First-principles data

HSE06 ΔSCF on r²SCAN+rVV10 geometries predicts that a surface Zr atom (bonded to 6 O, and to O of the adsorbate; 1.3 Å below the adsorbate-free surface's top heavy atom; one of 2 alike) beside reacted acetylacetone (enol) (split into C5H7O2 (on Zr) and H (on O)) on clean (-111)-oriented monoclinic ZrO2 surface (surface concentration Γ = 0.75 nm⁻²) (remark: its lab check passed, but had no case like this; its calibration, in a metal, may not carry over; other products may be lower; less sure for a transition metal in a compound) has a Zr 3d5/2 core ionization energy (relative to the vacuum level of the surface with no adsorbate, calibrated using one experimental peak) of 186.87 eV.